DFT results

PW91 predicts that Ti3VO8 (C2/m) (remark: doubtful) has a density of states within about 0.4 eV of the Fermi level of 0.291 states/eV per atom and a spin polarisation near the Fermi level of 80.71 %.

AM05 gives Fe substituting for Co in CoPt2Ni (Cmmm) (25% Fe) a density of states within about 0.4 eV of the Fermi level of 1.247 states/eV per atom, a spin polarisation near the Fermi level of -43.23 %, a net spin moment of the cell of 14.47 μB and a largest spin moment on one atom of 2.976 μB.

r2SCAN meta-GGA gives an indium dopant on a silver site in La2AuAgSb4 (P-4m2) (1/4 substitution) (remark: doubtful) a density of states within about 0.4 eV of the Fermi level of 0.212 states/eV per atom.

PW91 gives Cd substituting for Ga in A15 Nb3Ga (Pm-3n) (12.5% Cd) a density of states within about 0.4 eV of the Fermi level of 1.226 states/eV per atom.

r²SCAN+D3(BJ) gives a neutral tungsten monovacancy (site 2 of 2) in W3MoSi8 (P2/m) (24-atom simulation cell) a density of states within about 0.4 eV of the Fermi level of 0.088 states/eV per atom.

DFT (PBE) predicts that a neutral oxygen monovacancy (5-fold site) in LiCo2O4 (P2/m) (28-atom simulation cell) (remark: doubtful) has a density of states within about 0.4 eV of the Fermi level of 0.522 states/eV per atom and a spin polarisation near the Fermi level of -61.05 %.

LAK gives a tin dopant on an aluminum site (site 2 of 2) in Al4Zr2C5 (R-3m) (doped with 25% tin) a density of states within about 0.4 eV of the Fermi level of 0.099 states/eV per atom.

r2SCAN meta-GGA predicts that a neutral Hf vacancy in Hf2CN (P-3m1) (36-atom cell) has a density of states within about 0.4 eV of the Fermi level of 0.255 states/eV per atom.

DFT (PBEsol) gives a lead dopant on a titanium site in HfTiN (Cmmm) (1/8 substitution) a density of states within about 0.4 eV of the Fermi level of 0.520 states/eV per atom.

WC predicts that Ta2Ga3 (P4/m) has a density of states within about 0.4 eV of the Fermi level of 0.470 states/eV per atom.

DFT (PBEsol) gives TiRuNiAl (P4mm) a density of states within about 0.4 eV of the Fermi level of 0.462 states/eV per atom.

DFT (PBEsol) gives TiTa3C3 (R3m) a density of states within about 0.4 eV of the Fermi level of 0.417 states/eV per atom.

DFT (PBEsol) gives a neutral Cu vacancy in IrCu4Al5 (P4/m) (30-atom cell) a density of states within about 0.4 eV of the Fermi level of 0.249 states/eV per atom.

r2SCAN meta-GGA gives Sc3B5As8 (Pm) a density of states within about 0.4 eV of the Fermi level of 0.248 states/eV per atom.

DFT (PBE) gives a sulfur dopant on a nitrogen site in TaNbN2 (P-6m2) (1/24 substitution) a density of states within about 0.4 eV of the Fermi level of 0.197 states/eV per atom.

r2SCAN meta-GGA predicts that an antimony dopant on a selenium site in PtSSe (P2/m) (doped with 25% antimony) has a density of states within about 0.4 eV of the Fermi level of 0.206 states/eV per atom.

DFT (PBEsol) predicts that Cd substituting for La in LaFeO3 (R-3c) (25% Cd) has a density of states within about 0.4 eV of the Fermi level of 0.489 states/eV per atom, a spin polarisation near the Fermi level of -57.72 %, a net spin moment of the cell of 11.89 μB and a largest spin moment on one atom of 2.680 μB.

r2SCAN meta-GGA predicts that a neutral manganese monovacancy in InMnO3 (P6_3/mmc) (30-atom simulation cell) (remark: not the ground state) has a density of states within about 0.4 eV of the Fermi level of 0.078 states/eV per atom, a spin polarisation near the Fermi level of 99.98 %, a net spin moment of the cell of 17 μB and a largest spin moment on one atom of 3.062 μB.

DFT (PBE) predicts that Ge3C (C2/m) has a density of states within about 0.4 eV of the Fermi level of 0.102 states/eV per atom.

r2SCAN meta-GGA predicts that a titanium dopant on a niobium site (next to 3 C and 3 N) in Nb5C2N3 (P-6m2) (doped with 20% titanium) has a density of states within about 0.4 eV of the Fermi level of 0.433 states/eV per atom, a spin polarisation near the Fermi level of 10.52 %, a net spin moment of the cell of 0.510 μB and a largest spin moment on one atom of 0.221 μB.

DFT (PBEsol) predicts that a neutral boron interstitial defect in ZrTiSi4 (F222) (36-atom simulation cell) has a density of states within about 0.4 eV of the Fermi level of 0.288 states/eV per atom.

optB88-vdW predicts that a scandium dopant on a tantalum site (site 3 of 3) in ZrTa5C6 (P-3m1) (doped with 20% scandium) has a density of states within about 0.4 eV of the Fermi level of 0.266 states/eV per atom.

PW91 predicts that a silver dopant on a ruthenium site (8-fold site) in Ru3Ga4 (C2/m) (16.7% Ag doping, -0.5% biaxial strain in the (100) plane) has a density of states within about 0.4 eV of the Fermi level of 0.648 states/eV per atom.

r2SCAN meta-GGA predicts that a neutral molybdenum monovacancy in TiMoC2 (R-3m) (28-atom simulation cell) has a density of states within about 0.4 eV of the Fermi level of 0.316 states/eV per atom.